First-principles data

- BaPb2SrO4 (Cmmm): HSE06 (remark: doubtful: the cell and its end members may not have kept one structure) excess enthalpy over a mechanical mixture of Cmmm Ba3SrO4 and Cmmm Pb3SrO4 -31.95 meV/atom